Formula; Symmetry; Case; Theory; Mean atomic volume [Å³ per atom]
CoCuAg; I4mm, no. 107; under an applied pressure of 3 GPa; DFT-PBEsol; 13